Simulation summary

r²SCAN+D3(BJ)-ATM+SOC gives Li3Ti3Ir3SnSi2 in Imm2, orthorhombic ((100)-plane biaxial strain: +0.75%) a calculated smallest direct gap of 1.289 eV.